## NbAg2SbO6(001) surface (space group C2/m)
r2SCAN meta-GGA results
ionization energy: 5.74 eV